Fe2Pt3Au (space group P4/mmm); r²SCAN; mean Bader charge (Fe): 0.84 e; mean Bader charge (Pt): -0.56 e; mean Bader charge (Au): -0.01 e
SrMg10Ag2 (space group Fmmm); r²SCAN; elastic constant (C44): 35.3 GPa; elastic constant (C55): 11.2 GPa; elastic constant (C66): 18.6 GPa
TiCoRhGa (space group F-43m); r²SCAN; permittivity at 633 nm (ε1): 17; permittivity at 633 nm (ε2): 17
La2Pd3AuSn4 (space group P-4m2); r²SCAN; wavelength (dip in reflectance): 450 nm; reflectance (dip in reflectance): 37 %
SrCmVO4 (space group Aem2); r2SCAN+U; formation energy: -3.13 eV/atom
RhInGa (space group P-62m); r²SCAN; volume: 16.9 Å³/atom
CH4BaN6O4 (space group P-1); r2SCAN+rVV10; hole mass (along a): 5.4 m_e
Fr3Mn2Cl8 (space group C2/m); r2SCAN+U+rVV10; site moments (Mn): 4.04 μB
Li4TiTe3O12 (space group P2); r²SCAN; hole mass (at 4° from [101]): 2.9 m_e; hole mass (along b): 3.0 m_e; hole mass (at 2° from [10−1]): 9.0 m_e
BiAlO3 (space group R-3); r2SCAN+rVV10; field gradient Vzz (Bi): -55.8 ×10²¹ V/m²; field gradient's asymmetry (Bi): 0.00; quadrupole coupling size (Bi): 570 MHz; highest NQR line (Bi): 94.9 MHz; field gradient Vzz (Al): 0.41 ×10²¹ V/m²; field gradient's asymmetry (Al): 0.00
Nd2Ta2O7Cl2 (space group C2/m); r²SCAN; distance to the next valence band: 0.12 eV
ZrPt (space group Cmcm); r²SCAN; permittivity at 633 nm (ε1): -1.5; permittivity at 633 nm (ε2): 17
La4NiPt2 (space group C2/m); r²SCAN; elastic constant (C11): 70.0 GPa; elastic constant (C12): 44.3 GPa; elastic constant (C13): 30.2 GPa; elastic constant (C22): 79.1 GPa; elastic constant (C23): 36.4 GPa; elastic constant (C33): 74.0 GPa
Ni4IrPt3 (space group C2/m); r²SCAN; log moment slope with log volume: 1.31; hydrostatic bulk modulus: 240 GPa
KBC4N4 (space group I41/a); r²SCAN; electrons per atom (filled shells, K 3p): 6.0; band centre from the valence band top (filled shells, K 3p): -9.52 eV; electrons per atom (filled shells, B 2p): 2.3; band centre from the valence band top (filled shells, B 2p): -4.58 eV; electrons per atom (filled shells, C 2p): 2.5; band centre from the valence band top (filled shells, C 2p): -1.87 eV
Y2TiRuSi2 (space group P-4m2); r²SCAN; mean Bader basin volume (Y): 17.2 Å³; mean Bader basin volume (Ti): 10.4 Å³; mean Bader basin volume (Ru): 21.2 Å³; mean Bader basin volume (Si): 25.1 Å³